Simulation summary

formula  space group  method  result
tetragonal V4Ru4Ir5  I4/m  PET-MAD-S 1.6 (machine-learned potential)  Hill-averaged shear modulus G_H 124.8 GPa; VRH-averaged elastic modulus E 324.0 GPa; second-order elastic constant C11 399.2 GPa; second-order elastic constant C12 189.3 GPa; second-order elastic constant C13 213.8 GPa; second-order elastic constant C33 377.8 GPa
orthorhombic U4SbPN4  Cmmm  SevenNet-l3i5 (machine-learned potential)  Hill-averaged shear modulus G_H 33.51 GPa; VRH-averaged elastic modulus E 90.76 GPa; highest phonon frequency at q = 0 for the cell used in the calculation 559.3 cm^-1; E_mix (ref. U2SbN2 and U2PN2, both I4/mmm) 29.05 meV per atom; Poisson's ratio (Voigt–Reuss–Hill average) 0.354; aggregate compressional wave velocity V_P 3.668 km s⁻¹
orthorhombic Ga3Al2AsNP3  C2221  PET-OMAD-S (machine-learned potential)  Hill-averaged shear modulus G_H 43.88 GPa; VRH-averaged elastic modulus E 113.2 GPa; highest phonon frequency at q = 0 for the cell used in the calculation 588.8 cm^-1; E_mix (ref. Ga3Al2N2P3 and Ga3Al2As2P3, both I-4m2) -21.60 meV per atom; Poisson's ratio (Voigt–Reuss–Hill average) 0.290; empirical-model Hv 6.626 GPa
orthorhombic Ag2SnSe3  Imm2  PET-OMat-S (machine-learned potential)  Hill-averaged shear modulus G_H 12.45 GPa; VRH-averaged elastic modulus E 34.06 GPa; Poisson's ratio (Voigt–Reuss–Hill average) 0.368; aggregate compressional wave velocity V_P 3.290 km s⁻¹; transverse acoustic velocity v_T in polycrystalline form 1.503 km s⁻¹; elastic Debye temperature θ_D 164.7 K
tetragonal Hf4CuZn  P4/mmm  MACE-MPA-0 (machine-learned potential)  Hill-averaged shear modulus G_H 55.24 GPa; VRH-averaged elastic modulus E 143.2 GPa; second-order elastic constant C11 187.6 GPa; second-order elastic constant C12 60.71 GPa; second-order elastic constant C13 101.9 GPa; second-order elastic constant C33 147.5 GPa
tetragonal Nb4AlB  P4/mcc  MACE-MPA-0 (machine-learned potential)  Hill-averaged shear modulus G_H 81.07 GPa; VRH-averaged elastic modulus E 214.1 GPa; second-order elastic constant C11 272.9 GPa; second-order elastic constant C12 140.4 GPa; second-order elastic constant C13 172.8 GPa; second-order elastic constant C33 275.8 GPa
CaMgAu4In2  R-3m  PET-OMat-S (machine-learned potential)  Hill-averaged shear modulus G_H 16.38 GPa; VRH-averaged elastic modulus E 45.10 GPa; second-order elastic constant C11 114.4 GPa; second-order elastic constant C12 59.80 GPa; second-order elastic constant C13 50.32 GPa; second-order elastic constant C33 55.64 GPa
monoclinic Nb3VN5  Cm  PET-MAD-S 1.6 (machine-learned potential)  Hill-averaged shear modulus G_H 132.6 GPa; VRH-averaged elastic modulus E 332.3 GPa; highest phonon frequency at q = 0 for the cell used in the calculation 662.6 cm^-1; E_mix (ref. Nb4N5 and V4N5, both I4/m) 16.62 meV per atom; Poisson's ratio (Voigt–Reuss–Hill average) 0.253; aggregate compressional wave velocity V_P 7.665 km s⁻¹